## clean Si(100)-p(2×2) with buckled dimers, Cl atom (bonded to Zr, and to Si of the surface; one of 2 alike) of intact adsorbed ZrCl4, coverage = 0.85/nm2
r2SCAN ΔSCF on r2SCAN+rVV10 geometries results
remark: not checked against measurements; partly dissociated, with a bond stretched by over 18%; at best metastable, as a reacted form is lower
Cl 2p3/2 CLS vs. Zr-bonded Cl in gas-phase ZrCl4: -1.22 eV
Cl 2p3/2 BE shift, initial-state part (reference: Cl bonded to Zr in gas-phase ZrCl4): 0.79 eV
electronic relaxation part of the chlorine 2p3/2 XPS shift, referenced to Cl attached to Zr in ZrCl4 vapour: -2.01 eV

## isolated system of one neutral oxygen atom and one neutral platinum atom, lowest state found, a positive value means Pt is the positive end of the dipole
scalar-relativistic r2SCAN results
μ at 1.1 Å separation: -1.74 D
μ at 1.2 Å separation: -0.82 D
μ at 1.3 Å separation: 0.04 D
μ at 1.4 Å separation: 0.78 D
μ at 1.5 Å separation: 1.39 D

## amorphous InGaZnO4 of low density (5.53 g/cm³), O atom (bonded to 1 In, 1 Ga and 2 Zn; 3.21 Å from the defect) at interstitial H (charge +1; as a hydroxyl; nearest metals Ga at 2.3 Å, Zn at 2.6 Å, Zn at 2.7 Å, Ga at 2.9 Å and In at 3.1 Å)
r²SCAN results
remark: not checked against measurements; a learned potential made the glass; without the cell's charged background, about 0.2 eV higher per unit of positive charge; with the core hole its sign may differ
O 1s XPS binding energy shift (initial-state approximation) referenced to the mean of all O sites in the defect-free film: 0.37 eV
defect-induced initial-state shift in the O 1s binding energy of the same atom: 0.17 eV

## (111) surface of cubic (Fm-3m) ZrO2, bare, lowest termination found
r2SCAN+rVV10 results
remark: not checked against measurements; keeps its phase only while its symmetry is held
surface energy: 1.27 J/m²

## wurtzite GaN co-doped with Zn (12.5% of cation sites) and Zr (12.5% of cation sites), no applied stress, one SQS realization with cell contents Ga36Zn6Zr6N48, uniformly poled (one domain)
r²SCAN results
remark: the same calculation in r2SCAN+rVV10 missed its lab check
piezoelectric tensor component d33: 8.1 pm/V
piezoelectric tensor component d31: -3.3 pm/V
piezoelectric tensor component d15: -3.2 pm/V
film piezoelectric modulus d33,f under substrate clamping, along c: 5.51 pm/V

## isolated Zr atom on unsupported graphene with a divacancy whose rim has 4 C sites occupied by O
HSE06+rVV10 on r2SCAN+rVV10 geometries results
remark: not checked against measurements; leaving the opening costs more
energy barrier for passing through the monolayer from the landing site: 1.50 eV

## monoclinic HfO2 [#14], Be_Hf center, total magnetic moment 0 μB for q = 0 and 1 μB for q = -1, metastable configuration at q = 0
HSE06 results
remark: it has rearranged away from the named sites; the same atoms are lower as another defect; one charge is never the lowest (negative U); from an extrapolated curve; such barriers missed their lab check, and real ones can be far lower
classical e⁻ capture barrier (CCD curve crossing, q_initial = 0): 0.00 eV
Marcus electron-capture barrier, q = 0: 0.11 eV

## W(110) (clean surface), reaction Mo(cht)(CO)3 → C10H7MoO3* + H* (by C-H scission; Mo(cht)(CO)3 = tricarbonyl(cycloheptatriene)molybdenum) at a full inhibitor layer of 3-hexyne (bound by hexyne → C6H9* + ½ H2; 3.4 per nm²), 1.48 nm² periodic slab, gas held at 10 Pa
transition-state theory on r2SCAN+rVV10 results
remark: not checked against measurements; from a constrained structure, not a true saddle; the top may be a constrained point on the way into the layer; with estimated vibrations
log10(A / s⁻¹) for the reaction from the adsorbed state at 250 °C: 9.7
log10 of the first-order rate constant for reaction of the adsorbed species, in s⁻¹, at 250 °C: -21.5

## c-In2O3, v_In–H_i complex, charge -2, C1 symmetry, local vibrational mode: the 3rd highest of 3, a bend or wag of H across its bond to O
RPBE at r2SCAN's lattice results
vibrational frequency in the harmonic approximation: 821 cm⁻¹

## aqueous [Ru(HO2)2(H2O)4]⁺, octahedral, doublet, ligand bound by 2 O, protonated at O ×2; ligand, in any protonation state: peroxide
B3LYP-D4/C-PCM with no outer waters results
Ru–O(ligand) distance: 1.914 Å
shortest ruthenium–water bond length: 2.117 Å
Ru–H2O bond length (max): 2.155 Å

## outward diffusion of O at the Al/Ir-terminated IrAl(110) surface, 2.0 O atoms/nm², from its most stable site 2.15 to 4.3 Å deep to that up to 2.15 Å deep
r2SCAN+rVV10 on rescaled rev-vdW-DF2 geometries results
remark: not checked against measurements; a whole plane shifted sideways, so it may depend on the slab's size
overall activation barrier Ea (not ZPE-corrected): 0.71 eV

## reaction RuCp2(g) → Ru(s) + 15/2 C(s) + 5/2 CH4(g)
rev-vdW-DF2 results
remark: this method missed its lab check, putting depositions too far uphill
electronic reaction energy ΔEr: -4.58 eV
reaction free energy ΔG(T = 200 °C, pi = 1 bar for each gas): -5.44 eV
reaction free energy ΔG(T = 300 °C, pi = 1 bar for each gas): -5.60 eV
reaction free energy ΔG(T = 400 °C, pi = 1 bar for each gas): -5.75 eV